Computed values

A Zn atom (with a share of the trapped electrons; neighbours O at 1.97 and 2.03 Å; nearest metal Zn at 2.47 Å; 1.23 Å from the defect) at an O vacancy with one H 2.7 Å away (charge -1; as H on metal; the missing O was bonded to 1 In and 2 Zn; the metals nearest to the vacant site are Zn at 1.2 Å, Zn at 1.8 Å, In at 2.3 Å, Ga at 2.9 Å and Ga at 2.9 Å) in amorphous InGaZnO4 was studied in r2SCAN (remark: such values missed their lab check; a learned potential made the glass; metals trap two of the electrons, and in HSE06 such forms are almost never as stable as charge +1), where its ⁶⁷Zn NQCC (C_Q) equals 40.7 MHz and its electric-field-gradient (EFG) asymmetry η equals 0.14.

Within LAK on r2SCAN geometries, a Zn atom (bonded to 4 O; 2.90 Å from the defect) (the lower in coupling of 2 such) at interstitial H (charge -1; as H on metal; nearest metals Zn at 1.7 Å, Zn at 1.8 Å, Zn at 2.9 Å, Zn at 2.9 Å and In at 3.1 Å) in In-Ga-Zn oxide (amorphous, 5:1:6 metal atomic ratio) (remark: such values missed their lab check; a learned potential made the glass; usually not the lowest form at this charge) is found to have a ⁶⁷Zn NQCC (C_Q) of -12.4 MHz.

Within r2SCAN, a Zn atom (with a share of the trapped electrons; neighbours O at 1.96, 2.04 and 2.10 Å; nearest metal Ga at 2.44 Å; 3.69 Å from the defect) at interstitial H (charge -1; as a hydroxyl; nearest metals Ga at 2.4 Å, Zn at 2.5 Å, Zn at 2.5 Å, Zn at 2.7 Å and Zn at 2.7 Å) in Ga-Zn-O in the amorphous phase (Ga:Zn at. ratio 1:2) (remark: such values missed their lab check; a learned potential made the glass; metals trap two of the electrons, and in HSE06 such forms are almost never as stable as charge +1; includes a lasting rearrangement of the glass) is found to have a ⁶⁷Zn NQCC (C_Q) of -18.1 MHz and an electric-field-gradient (EFG) asymmetry η of 0.18.

A Zn atom (bonded to 4 O; 3.79 Å from the defect) at an O vacancy holding two H (charge 0; as two H on metals; the missing O was bonded to 1 In and 2 Zn; nearest metals Zn at 2.0 Å, In at 2.1 Å, Zn at 2.3 Å, In at 3.4 Å and In at 3.4 Å) in In-Zn-O in the amorphous phase (In:Zn at. ratio 2:1) was studied in r2SCAN (remark: such values missed their lab check; a learned potential made the glass; the sign means little, as η is near 1), where its ⁶⁷Zn NQCC (C_Q) equals -13.2 MHz and its electric-field-gradient (EFG) asymmetry η equals 0.95.

Within HSE06 on r2SCAN geometries, a Zn atom (bonded to 5 O; 3.98 Å from the defect) at an O vacancy (charge 0; the missing O was bonded to 2 In and 2 Zn; nearest metals Zn at 1.6 Å, Zn at 1.7 Å, In at 2.0 Å, In at 2.3 Å and Ga at 3.3 Å) in amorphous In-Ga-Zn oxide (In:Ga:Zn = 5:1:3) (remark: such values missed their lab check; a learned potential made the glass; the structure isn't a minimum in HSE06) is found to have a ⁶⁷Zn NQCC (C_Q) of -20.9 MHz.

Within LAK on r2SCAN geometries, a Zn atom (bonded to 4 O; 2.04 Å from the defect) at an O vacancy with one H 3.5 Å away (charge -1; as H on metal; the missing O was bonded to 1 Ga and 3 Zn; the metals nearest to the vacant site are Zn at 1.5 Å, Ga at 1.7 Å, Zn at 2.0 Å, In at 3.3 Å and Ga at 3.5 Å) in In-Ga-Zn oxide (amorphous, 3:2:1 metal atomic ratio) (remark: such values missed their lab check; a learned potential made the glass; metals trap two of the electrons, and in HSE06 such forms are almost never as stable as charge +1) is found to have a ⁶⁷Zn NQCC (C_Q) of -16.8 MHz.

Within LAK on r2SCAN geometries, a Zn atom (bonded to 3 O; to 4 O without the defect; 1.71 Å from the defect) at an O vacancy with one H 4.2 Å away (charge -1; as H on metal; the missing O was bonded to 1 In and 2 Ga; the metals nearest to the vacant site are Zn at 1.7 Å, In at 1.8 Å, In at 2.3 Å, In at 2.4 Å and Ga at 3.5 Å) in In-Ga-Zn oxide (amorphous, 4:1:1 metal atomic ratio) (remark: such values missed their lab check; a learned potential made the glass; metals trap two of the electrons, and in HSE06 such forms are almost never as stable as charge +1) is found to have a ⁶⁷Zn NQCC (C_Q) of -14.5 MHz.

Within r2SCAN, a Zn atom (bonded to 4 O; 2.94 Å from the defect) at interstitial H (charge +1; as a hydroxyl; nearest metals Zn at 2.3 Å, Zn at 2.5 Å, Zn at 2.5 Å, In at 2.6 Å and Zn at 2.7 Å) in amorphous In-Zn oxide (In:Zn = 1:2) (remark: such values missed their lab check; a learned potential made the glass; the sign means little, as η is near 1) is found to have a ⁶⁷Zn NQCC (C_Q) of 16.1 MHz and an electric-field-gradient (EFG) asymmetry η of 0.93.

Within r2SCAN, a Zn atom (neighbours O at 1.90, 1.95, 2.00 and 2.02 Å; nearest metal Zn at 3.06 Å; 2.7 Å from the defect) at an O vacancy (charge +2; the missing O was bonded to 1 In, 1 Ga and 1 Zn; nearest metals Zn at 2.7 Å, Zn at 2.7 Å, Ga at 2.8 Å, In at 3.1 Å and Ga at 3.6 Å) in In-Ga-Zn oxide (amorphous, 2:1:2 metal atomic ratio) (remark: such values missed their lab check; a learned potential made the glass; includes a lasting rearrangement of the glass; the sign means little, as η is near 1) is found to have a ⁶⁷Zn NQCC (C_Q) of 22.7 MHz and an electric-field-gradient (EFG) asymmetry η of 0.95.

Within r2SCAN, a Zn atom (bonded to 4 O and 1 H; to 4 O without the defect; 1.99 Å from the defect) at an O vacancy with one H 2.2 Å away (charge -1; as H on metal; the missing O was bonded to 4 In; the metals nearest to the vacant site are In at 1.8 Å, In at 2.0 Å, In at 2.4 Å, In at 2.6 Å and In at 3.7 Å) in amorphous In-Ga-Zn oxide (In:Ga:Zn = 3:1:1) (remark: such values missed their lab check; a learned potential made the glass; it may ionize in a larger cell; metals trap two of the electrons, and in HSE06 such forms are almost never as stable as charge +1) is found to have a ⁶⁷Zn NQCC (C_Q) of -14.1 MHz and an electric-field-gradient (EFG) asymmetry η of 0.27.

A Zn atom (bonded to 5 O at 1.92 to 2.22 Å) in amorphous Ga-Zn oxide (Ga:Zn = 5:1) (defect-free, quenched sample 3) was studied in r2SCAN with semicore states (remark: such values missed their lab check; a learned potential made the glass), where its ⁶⁷Zn NQCC (C_Q) equals -20.5 MHz.

A Zn atom (bonded to 4 O; to 5 O without the defect; 1.99 Å from the defect) at an O vacancy (charge +2; the missing O was bonded to 2 Ga and 1 Zn; nearest metals Zn at 2.0 Å, Ga at 2.3 Å, Ga at 2.6 Å, In at 3.0 Å and Ga at 3.7 Å) in In-Ga-Zn oxide (amorphous, 1:4:1 metal atomic ratio) was studied in LAK on r2SCAN geometries (remark: such values missed their lab check; a learned potential made the glass; includes a lasting rearrangement of the glass), where its ⁶⁷Zn NQCC (C_Q) equals -15.6 MHz.

Within HSE06 on r2SCAN geometries, a Zn atom (bonded to 5 O; to 6 O without the defect; 3.70 Å from the defect) at interstitial H (charge -1; as a hydroxyl; nearest metals Ga at 2.4 Å, Zn at 2.5 Å, Zn at 2.6 Å, Zn at 2.6 Å and Ga at 2.7 Å) in Ga-Zn-O in the amorphous phase (Ga:Zn at. ratio 2:1) (remark: such values missed their lab check; a learned potential made the glass; metals trap two of the electrons; includes a lasting rearrangement of the glass) is found to have a ⁶⁷Zn NQCC (C_Q) of 24.0 MHz.

Within r2SCAN, a Zn atom (bonded to 4 O; 3.27 Å from the defect) at an O vacancy holding one H (charge -1; as H on metal; the missing O was bonded to 1 Ga and 3 Zn; nearest metals Zn at 1.7 Å, Ga at 1.8 Å, Zn at 2.1 Å, Zn at 2.1 Å and Ga at 3.4 Å) in In-Ga-Zn oxide (amorphous, 1:3:6 metal atomic ratio) (remark: such values missed their lab check; a learned potential made the glass; it may ionize in a larger cell; metals trap two of the electrons, and in HSE06 such forms are almost never as stable as charge +1) is found to have a ⁶⁷Zn NQCC (C_Q) of -18.2 MHz and an electric-field-gradient (EFG) asymmetry η of 0.75.

A Zn atom (bonded to 4 O; 3.72 Å from the defect) at interstitial H (charge -1; as H on metal; nearest metals Ga at 1.8 Å, In at 1.9 Å, Ga at 3.1 Å, Ga at 3.3 Å and Ga at 3.3 Å) in In-Ga-Zn oxide (amorphous, 1:3:2 metal atomic ratio) was studied in r2SCAN (remark: such values missed their lab check; a learned potential made the glass; usually not the lowest form at this charge; includes a lasting rearrangement of the glass), where its ⁶⁷Zn NQCC (C_Q) equals 22.8 MHz and its electric-field-gradient (EFG) asymmetry η equals 0.59.

A Zn atom (bonded to 4 O; 3.65 Å from the defect) at interstitial H (charge +1; as a hydroxyl; nearest metals Zn at 2.4 Å, Zn at 2.4 Å, Zn at 2.5 Å, Zn at 2.6 Å and Zn at 2.8 Å) in Ga-Zn-O in the amorphous phase (Ga:Zn at. ratio 1:5) was studied in LAK on r2SCAN geometries (remark: such values missed their lab check; a learned potential made the glass; includes a lasting rearrangement of the glass), where its ⁶⁷Zn NQCC (C_Q) equals -11.1 MHz.

A Zn atom (bonded to 4 O at 1.97 to 2.08 Å) in Ga-Zn-O in the amorphous phase (Ga:Zn at. ratio 1:1) (defect-free, quenched sample 7) was studied in r2SCAN with semicore states (remark: such values missed their lab check; a learned potential made the glass), where its ⁶⁷Zn NQCC (C_Q) equals 26.9 MHz.

Within HSE06 on r2SCAN geometries, a Zn atom (bonded to 4 O; 3.12 Å from the defect) at interstitial H (charge +1; as a hydroxyl; nearest metals Zn at 2.3 Å, Ga at 2.6 Å, Ga at 2.7 Å, In at 2.9 Å and Zn at 2.9 Å) in In-Ga-Zn oxide (amorphous, 1:1:4 metal atomic ratio) (remark: such values missed their lab check; a learned potential made the glass) is found to have a ⁶⁷Zn NQCC (C_Q) of -18.0 MHz.

A Zn atom (bonded to 4 O; 2.12 Å from the defect) at an O vacancy (charge 0; the missing O was bonded to 4 Zn; nearest metals Zn at 1.6 Å, Zn at 1.8 Å, Zn at 1.9 Å, Zn at 2.1 Å and Zn at 3.5 Å) in In-Zn-O in the amorphous phase (In:Zn at. ratio 1:3) was studied in HSE06 on r2SCAN geometries (remark: such values missed their lab check; a learned potential made the glass), where its ⁶⁷Zn NQCC (C_Q) equals 19.4 MHz.

A Zn atom (bonded to 5 O; 3.33 Å from the defect) at an O vacancy holding one H (charge -1; as H on metal; the missing O was bonded to 1 In, 2 Ga and 1 Zn; nearest metals In at 1.6 Å, Ga at 2.0 Å, Ga at 2.1 Å, Zn at 2.7 Å and Ga at 3.5 Å) in In-Ga-Zn oxide (amorphous, 2:3:1 metal atomic ratio) was studied in r2SCAN (remark: such values missed their lab check; a learned potential made the glass; it may ionize in a larger cell; metals trap two of the electrons, and in HSE06 such forms are almost never as stable as charge +1), where its ⁶⁷Zn NQCC (C_Q) equals 17.2 MHz and its electric-field-gradient (EFG) asymmetry η equals 0.60.

A Zn atom (bonded to 5 O; 3.32 Å from the defect) at two interstitial H from a split H2 (charge 0; as one H on metal and a hydroxyl; the metals nearest to either H are Zn at 1.7 Å, Zn at 1.8 Å, Zn at 2.2 Å, In at 2.6 Å and In at 2.8 Å) in amorphous In-Ga-Zn oxide (In:Ga:Zn = 2:1:3) was studied in HSE06 on r2SCAN geometries (remark: such values missed their lab check; a learned potential made the glass), where its ⁶⁷Zn NQCC (C_Q) equals -20.0 MHz.

A Zn atom (bonded to 5 O; 3.47 Å from the defect) at interstitial H (charge -1; as H on metal; nearest metals Zn at 1.7 Å, In at 1.9 Å, Zn at 2.7 Å, Zn at 2.8 Å and Zn at 3.0 Å) in In-Zn-O in the amorphous phase (In:Zn at. ratio 1:5) was studied in r2SCAN (remark: such values missed their lab check; a learned potential made the glass; usually not the lowest form at this charge; includes a lasting rearrangement of the glass; the sign means little, as η is near 1), where its ⁶⁷Zn NQCC (C_Q) equals -11.8 MHz and its electric-field-gradient (EFG) asymmetry η equals 0.90.

A Zn atom (bonded to 4 O; 3.68 Å from the defect) at interstitial H (charge -1; as a hydroxyl; nearest metals Zn at 2.5 Å, Zn at 2.7 Å, In at 2.8 Å, In at 2.8 Å and In at 2.9 Å) in In-Zn-O in the amorphous phase (In:Zn at. ratio 5:1) was studied in HSE06 on r2SCAN geometries (remark: such values missed their lab check; a learned potential made the glass; it may ionize in a larger cell; metals trap two of the electrons, and in HSE06 such forms are almost never as stable as charge +1), where its ⁶⁷Zn NQCC (C_Q) equals 21.4 MHz.

A Zn atom (bonded to 4 O; 3.38 Å from the defect) at an O vacancy holding one H (charge +1; as H on metal; the missing O was bonded to 3 In; nearest metals In at 1.9 Å, In at 2.3 Å, In at 2.6 Å, Zn at 3.3 Å and Zn at 3.3 Å) in In-Zn-O in the amorphous phase (In:Zn at. ratio 1:1) was studied in r2SCAN (remark: such values missed their lab check; a learned potential made the glass; includes a lasting rearrangement of the glass), where its ⁶⁷Zn NQCC (C_Q) equals 22.0 MHz and its electric-field-gradient (EFG) asymmetry η equals 0.70.